{"compound": "triclinic C11H9CuIN3O", "space_group": "P-1, No. 2", "system": "holes", "method": "r2SCAN with spin–orbit coupling", "remark": "The undoped crystal's own electrons and holes change the coefficient by 10 μV/K or more up to 10¹⁹ per cm³ at 900 K, and the second set's often at heavier doping and lower temperature too. Those values, of which some even have their sign reversed, hang on the gap, and on giving electrons and holes the same relaxation time. r2SCAN usually makes a gap too narrow. HSE06 gives these bands a gap of 2.62 eV; The holes are so heavy that they may hop rather than move in bands, which the calculation assumes", "Seebeck coefficient at 600 K (doping 1e+18 per cm³) [μV/K]": 706, "Seebeck coefficient at 600 K (doping 1e+21 per cm³) [μV/K]": 102}
{"compound": "SC16 GaAs", "space_group": "Pa-3, No. 205", "system": "holes", "method": "HSE06 with spin–orbit coupling", "Seebeck coefficient at 600 K (doping 1e+18 per cm³) [μV/K]": -56, "Seebeck coefficient at 600 K (doping 1e+19 per cm³) [μV/K]": 104, "Seebeck coefficient at 600 K (doping 1e+20 per cm³) [μV/K]": 149, "Seebeck coefficient at 600 K (doping 1e+21 per cm³) [μV/K]": 56}